DFT results

Formula; Symmetry; Functional; Calculated SOC-corrected band gap [eV]
Ca3YbSb3; Cc; r2SCAN+rVV10; 0.00
Au3AgCa4; I4/mmm, tetragonal; r2SCAN; 0.00
ordered NaTa0.25Nb0.75N2; R-3m, rhombohedral; HSE06; 1.89
Cu3CoHf4; Pmm2, orthorhombic; r2SCAN; 0.00